Computed values

Calculations on tetragonal ordered ZrVSi₀.₅Ge₀.₅ [I4mm, tetragonal] with GGA-PBEsol yield an enthalpy of formation of -0.8 eV atom⁻¹.